DFT results

[rev-vdW-DF2] C in place of one Ni atom 3.4 Å below the ferromagnetic Ni(100) surface, C relaxes off the site: height of C relative to the top atomic plane of the clean surface = -3.43 Å, off-center displacement of C = 1.63 Å, r(C–nearest Ni) = 1.82 Å, C Bader charge = -0.60 e, change in the slab's magnetic moment = -2.9 μB, largest shift in a host atom's position = 0.09 Å
[HSE06 + transition-state theory with a kT/h prefactor] Ga dangling bond (two As and one O neighbours) near the interface of Al2O3 on Ga-terminated GaAs(001), 0.5 Å into the GaAs from interface 2, the lower cation-terminated (001) face of GaAs against Al2O3, total charge +1, reaction: Ga-H + H on an anion → bare Ga + H2 (remark: one path at one site in one model; not checked against measurements): base-10 logarithm of the zero-point-corrected forward rate in s⁻¹ at 125 °C = 3.4, base-10 logarithm of the zero-point-corrected forward rate in s⁻¹ at 400 °C = 7.5, log10 k_r (s⁻¹, ZPE-corrected, T = 125 °C) = 9.4, log10 k_r (s⁻¹, ZPE-corrected, T = 400 °C) = 11.1
[rev-vdW-DF2] CH3N(CH3)CH2CHN(CH2)CH3(ads) → CH3N(CH3)CH2CN(CH2)CH3(ads) + H(ads) on Si-terminated NiSi2(111) (remark: not checked against measurements): reaction energy relative to isolated adsorbed species, without coadsorbate interactions = -0.21 eV
[rev-vdW-DF2//r²SCAN+rVV10] clean W(110), reaction MoCl5 → MoCl4* + Cl* at a full inhibitor layer of bis(dimethylamino)dimethylsilane (bound by SiMe2(NMe2)2 → SiC4H12N* + C2H6N*; 1.3 per nm²), 1.48 nm² of surface per supercell (remark: not checked against measurements; an unconfirmed saddle; the inhibitors move aside, over an unknown barrier): transition-state energy relative to the separated reactants = -3.54 eV, ΔE_TS = E_TS(with inhibitor) − E_TS(without inhibitor), best site on each surface = 2.60 eV
[DD-PBE0] one F atom replacing one O atom in a-In2O3, former O site (4 × In, originally 2.10, 2.18, 2.21, 2.22 Å), E_F at CB edge, vs. 1/2 F2 and 1/2 O2 (remark: a learned potential made the glass; not checked against measurements; one site in one model; includes a lasting rearrangement of the glass): energy of formation for charge state -1 = 0.48 eV
[r²SCAN] O-vacancy defect in an a-In-Zn-O film composition of In:Zn = 5:1 (atomic), realization no. 4 of the 174-atom cell, electron chemical potential at the CBM, atomic reference ½O2 (remark: a learned potential made the glass; not checked against measurements; corrected for the glass's own relaxation): E_f + E_m (lowest formation energy, long-range migration barrier), q = +2 = 2.29 eV
[ωB97M-V//ωB97X-D3(BJ)] the gas-phase ion-pair formation e⁻ + GaH2(OiPr) → GaH(OiPr)⁺ + H⁻ + e⁻ (remark: not checked against measurements): thermodynamic threshold energy at 0 K = 9.37 eV
[r²SCAN on HSE06 geometries] diamond cubic Si in Fd-3m, C on Si's site next to interstitial F, charge 0, spin 1/2, about Cs symmetry, nucleus: Si with 4 Si at 2.33 to 2.36 Å, 3.47 Å from the atom with the most spin, mean of 2 alike (remark: this charge is never the stable one; probably depends on the cell's size): Voronoi spin population of the atom = 0.012 electrons